When K at the Ba position in rhombohedral Ba2Mg(BO3)2 (R-3m) is calculated with r²SCAN with HSE06 band edges (remark: further charges may be stable), the E(0/−1) - E_VBM is 0.93 eV and the E_CBM - E(0/−1) is 5.67 eV.
We ran r2SCAN on N on O's site next to a vacancy of O in alpha-Al2O3 (R-3c) and found that its E_rel (lowest found at r = 3.79 Å, q = +1, zero at the nearest pair) is 0.54 eV, its E_rel (lowest found at r = 3.96 Å, q = +1, zero at the nearest pair) is 0.84 eV and its E_rel (lowest found at r = 4.34 Å, q = +1, zero at the nearest pair) is 0.74 eV.
We ran HSE06 on H vacancy in C11H10O3 (P21) (site 2a at 0.08 0.06 0.48) (remark: further charges may be stable) and found that its E(+1/0) - E_VBM is 0.54 eV and its E_CBM - E(+1/0) is 2.11 eV.
When antisite Nb on the Dy sublattice in tetragonal DyNbO4 (growth conditions most conducive to defect formation) is calculated with r²SCAN with HSE06 band edges (remark: further charges may be stable), the defect formation energy E^f for a mid-gap Fermi level is -0.69 eV.
We ran r²SCAN with HSE06 band edges on Tb at the Cu position in sulvanite-type Cu3VSe4 (growth conditions most conducive to defect formation) and found that its E_f(q = +2, EF = E_VBM) is 1.33 eV, its E_f(q = +1, EF = E_VBM) is 1.71 eV, its E_f(q = 0, EF = E_VBM) is 2.61 eV and its E_f(q = -1, EF = E_VBM) is 4.01 eV.
We ran DD-RSH-CAM on S at the P position in tetragonal BaSi2P2 (P42mc) (remark: further charges may be stable) and found that its E(+1/−1) - E_VBM is 1.28 eV and its E_CBM - E(+1/−1) is 0.04 eV.
We ran r2SCAN on a (100)-oriented surface of monoclinic Pt5P2 (platinum phosphide) (C2/c) (outermost layer P, subsurface Pt) and found that its average surface stress (fxx + fyy)/2 (positive in tension) is 2.4 N/m.
We ran r2SCAN on a (105)-oriented surface of tetragonal Ba4Bi3O10 (barium bismuth oxide) (I4/mmm) (outermost layer half a layer of Ba2O, subsurface O) and found that its specific surface energy is 0.72 J m-2.
When a (110)-oriented surface of tetragonal Sr3Zr2O7 (strontium zirconium oxide) (I4/mmm) (outermost layer half a layer of O, subsurface Sr3Zr2O3, from the bulk band edges) is calculated with r2SCAN, the conduction band minimum below the vacuum level is 2.09 eV.
When a neutral F-site vacancy in orthorhombic CsPO2F2 (Pnma) (4c position, (x, y, z) = (0.48, 0.25, 0.95), fluorine-rich environment) is calculated with r2SCAN, the formation energy before relaxation is 5.43 eV and the variation of the total magnetic moment is 1 μ_B.
We ran HSE06 on W vacancy in 2H-WS2 (P63/mmc) (remark: v_W(-3) may not be converged; shallow levels aren't counted) and found that its lowest stable charge state is -3 e.
We ran r2SCAN on orthorhombic ordered Ba0.75Sr0.25O(130) (Cmmm) (outermost layer half a layer of BaSr, subsurface O, from the bulk band edges) and found that its conduction band minimum below the vacuum level is 0.06 eV.